Calculations on WNiGa [P6̄2m] with r2SCAN yield a volume per atom of 13.3 Å³/atom. With r2SCAN, we obtain for LaPtAlSi₂ [I4mm] a formation energy of -0.88 eV/atom. With mBJ, we obtain for ordered Sn₀.₂Si₀.₈C [I4̄] (remark: doubtful) an average electron effective mass of 0.34 m_e. With HISS, we obtain for WSTe [R3m] ((0001) in-plane biaxial strain of +1%) a calculated smallest direct gap of 1.941 eV. Calculations on TlMgZnBO₃Br₂ [R3] with HSE06 yield a volumetric mass density of 4.009 g cm⁻³, a mean NN distance of 1.967 Å, a unit-cell parameter a of 4.977 Å, a c of 29.70 Å and a ⟨dNN⟩ (Tl site, 6-fold coordination) of 3.372 Å. With PBEsol, we obtain for HfTaVSi₆ [P2] a volume per atom of 14.2 Å³/atom. Calculations on EuRuIrGe₂ [F222] with AM05+U yield a net magnetization of 1.41 Bohr magnetons per atom. Calculations on Pb₇HgTe₈ [Pmmm] with PBEsol (remark: doubtful: the gap is so narrow that the bands may be crossed or inverted) yield a calculated smallest direct gap of 0.566 eV. With HSE06+D3(BJ), we obtain for LuBrI2 [P21/m] (+0.75% biaxial strain in the (010) plane) (remark: without LO-TO splitting) a highest optical phonon frequency at Γ of 167 1/cm. With HSE06, we obtain for CaTl₂SnSe₄ [I4̄2m] a volume per atom of 29.9 Å³/atom. Calculations on Ba₂IrH₅ [I4mm] with LDA yield a volume per atom of 15.4 Å³/atom. With SCAN+rVV10, we obtain for K₂YO₆Br [Fm3̄m] (using the K₂YO₆I cell parameters) a calculated smallest direct gap of 0.739 eV. Calculations on ordered Ga₀.₂₅Al₀.₇₅As [Pmm2] with vdW-DF2 yield a formation energy of -0.57 eV/atom. With PET-MAD-S 1.6 (machine-learned potential), we obtain for PbZn3SSe3 [Pmm2] a volume per atom of 25.2 Å³/atom. Calculations on Al₂ScPd₂ [C2/m] with PBEsol yield a formation energy of -0.80 eV/atom. With r2SCAN+D4, we obtain for ZnO₂ [Pa3̄] ((110) in-plane biaxial strain of -0.5%) a lowest q = 0 optical phonon frequency ν_opt (minus sign if imaginary) of 131.5 1/cm, a relative permittivity εr (electronic contribution, averaged over directions) of 3.790 and an orientationally averaged refractive index in the long-wavelength limit of 1.947.